Simulation summary

- AuInSi2Te6 (C2/c): r2SCAN+rVV10 nearest neighbours (Si–Te) 2.49 Å, nearest neighbours (Au–Te) 2.59 Å, nearest neighbours (In–Te) 2.84 Å
- Y4GeBi2Se (P2/m): r2SCAN+rVV10 permittivity at 633 nm (ε1) 6.0, permittivity at 633 nm (ε2) 11
- scandium chromium aluminum germanide Sc3CrAl3Ge2 (P-62m): r2SCAN states at the Fermi level per eV per atom of its element (Sc 3d) 0.40, states at the Fermi level per eV per atom of its element (Cr 3d) 0.49, states at the Fermi level per eV per atom of its element (Al 3p) 0.12, states at the Fermi level per eV per atom of its element (Ge 4s) 0.013, states at the Fermi level per eV per atom of its element (Ge 4p) 0.096
- Ca2Ti6O11N2 (Cm): r2SCAN electron density of states mass 2.6 m_e, effective density of conduction states at 300 K 1e+20 per cm³, distance to the next conduction band 0.28 eV, hole mass 1.1 m_e, hole density of states mass 5.0 m_e, effective density of valence states at 300 K 2.8e+20 per cm³
- Ra2N2I (C2/c): r2SCAN+rVV10 nearest neighbours (N–N) 1.30 Å, nearest neighbours (Ra–N) 2.64 Å, nearest neighbours (Ra–I) 3.67 Å
- C10H9BrO2 (P-1): r2SCAN+rVV10 hole mass (at 19° from the normal to the ab plane) 1.5 m_e, hole mass (at 13° from [1−10]) 15 m_e, hole mass (at 31° from [11−1]) 31 m_e
- Cu2MnZr8(PO4)12 (P-1): r2SCAN+U energy above hull 12 meV/atom, density 3.36 g/cm³
- LaC2 (C2/c): r2SCAN permittivity at 633 nm (ε1) -4.9, permittivity at 633 nm (ε2) 2.5